First-principles data

When a sheet of Sc2SeTe2 (+1% uniaxial strain in its plane, at right angles to a shortest lattice vector) is calculated with optB88-vdW, the calculated band-gap energy is 0.77 eV.